DFT results

When a neutral In-on-Te antisite (site 2 of 3) in Ba2InTe4 (P21/m) (28-atom cell) is calculated with r2SCAN+D4 (remark: doubtful), the average DOS within approximately ±0.4 eV of the Fermi level is 0.172 states/eV per atom. We ran PBEsol on fluorine substituting for boron (FB) in alpha-molybdenum diboride (No. 191) (1 out of 16) and found that its substitution energy E_sub is 1.81 eV.